Formula	Space group	Functional	net magnetic moment μ [μB/atom]
BiMn4CaO7	C2	PBE+U	0.00